Within r²SCAN+rVV10, the reaction GaCl3(g) → GaCl2* + Cl* (dissociative adsorption; GaCl2 goes to the In atom and Cl to the N atom) at two top atoms that face each other across a trough (bare In and bare N) on unpassivated clean InN(10-10) surface (lateral cell area of 1.61 nm²) (remark: not checked against measurements; a carrier lies partly on the slab's underside) is found to have a pre-reaction adsorption energy, negative when bound of -3.61 eV and a reaction energy from separated reactants to product of -1.21 eV.

Mg:ZrO2 in the antipolar Pbca phase, 6.25 cation% Mg, with compensating V_O on 3.12% of O sites (-2% biaxial strain relative to the polar phase's (111) plane, lowest-energy orientation for this phase, one Zr30Mg2O62 SQS cell) was studied in r²SCAN (remark: not checked against measurements), where its shortest axis of the pseudocubic unit cell equals 5.038 Å, its second-longest pseudocubic lattice parameter equals 5.098 Å and its longest pseudocubic lattice parameter equals 5.204 Å.